First-principles data

LaRu2P2 [I4/mmm, no. 139], Co_Ru defect, 1/10 substitution by PBE (remark: doubtful: it includes the strain energy of another functional's geometry) => substitution energy 0.22 eV
Mg2Pd3O8 [P63mc], Ir substituting for Pd, 1 in 6 by PBEsol => substitution energy -0.84 eV
CdHgZnTe3 [P1, no. 1], Sb_Te defect (site 1 of 6), 1/18 substitution by PET-MAD-S 1.6+D3(BJ) (machine-learned potential) => substitution energy 1.22 eV
trigonal elemental selenium, Sb_Se defect, 1/27 substitution by r2SCAN+rVV10 (remark: doubtful: it includes the strain energy of another functional's geometry) => substitution energy -0.33 eV
InGa2P3 [I-4m2], Si substituting for Ga, 1 in 10 by PBEsol => substitution energy 1.34 eV
ordered MoSe0.5Te1.5 [P3m1, no. 156], Br_Se defect, 1/4 substitution by r2SCAN+D3(BJ) => substitution energy 0.84 eV
WN [P63mc], P substituting for N, 1 in 18 by PBEsol => substitution energy 0.00 eV
ordered Zr0.25Ti0.75Si [Pm, no. 6], W_Zr defect, 1/4 substitution by LAK (remark: doubtful: it includes the strain energy of another functional's geometry) => substitution energy 1.95 eV
Zr3CN2 [P-3m1, no. 164], Ta_Zr defect (next to 6 N), 1/12 substitution by MACE-MPA-0 (machine-learned potential) => substitution energy 1.57 eV
WGe2 [I4/mmm], Al substituting for Ge, 1 in 18 by optB86b-vdW (remark: doubtful: it includes the strain energy of another functional's geometry) => substitution energy -0.60 eV
tetragonal strontium titanium oxide [I4/mcm, no. 140], Ta_Ti defect, 1/8 substitution by AM05 (remark: doubtful: it includes the strain energy of another functional's geometry) => substitution energy 0.66 eV
SnSi4C2Ge3 [Cm], Sb substituting for Ge (site 3 of 3), 1 in 9 by LDA (remark: doubtful: it includes the strain energy of another functional's geometry) => substitution energy 0.98 eV
C15 NbCr2 [Fd-3m, no. 227], W_Cr defect, 1/16 substitution by PET-OMat-S (machine-learned potential) => substitution energy 0.32 eV
Ge3Si3N8 [P-6], O substituting for N (next to 3 Si), 1 in 16 by LDA (remark: doubtful: it includes the strain energy of another functional's geometry) => substitution energy 0.48 eV
BiSb3Te6, P_Te defect (site 1 of 6) in a sheet, 1/12 substitution by PBE => substitution energy 1.22 eV
tellurium [P3121, no. 152], I_Te defect, 1/27 substitution by r2SCAN+D3(BJ) (remark: doubtful: it includes the strain energy of another functional's geometry) => substitution energy -0.04 eV
CuPt-ordered GaP0.5As0.5 [R3m, no. 160], S_As defect, 1/7 substitution by PET-OMAD-S (machine-learned potential) => substitution energy -0.57 eV
indium gallium zinc oxide [R3m, no. 160], Cd_Ga defect, 1/4 substitution by LDA => substitution energy 4.03 eV
ordered Zr0.5Ti0.5N [R-3m, no. 166], O_N defect (next to 3 Ti and 3 Zr), 1/16 substitution by PBE => substitution energy -1.64 eV
ordered Sn0.5Si0.5S2 [P-4m2, no. 115], As_S defect (next to 2 Si), 1/16 substitution by MACE-MPA-0+D3(BJ) (machine-learned potential) => substitution energy 1.55 eV
Hf3ZrS8 [P-3m1], Ta substituting for Hf (site 1 of 2), 1 in 9 by r2SCAN+rVV10 => substitution energy 2.40 eV
ordered WSe0.5Te1.5 [Pm, no. 6], Bi_Te defect (site 1 of 6), 1/12 substitution by PBE+D3(BJ) => substitution energy 0.94 eV
RbZn4As3 [P4/mmm, no. 123], Ca_Rb defect, 1/4 substitution by r²SCAN (remark: doubtful: it includes the strain energy of another functional's geometry) => substitution energy 0.48 eV
ordered PbTe0.5S0.5 [R-3m, no. 166], O_S defect, 1/7 substitution by PBEsol => substitution energy -0.41 eV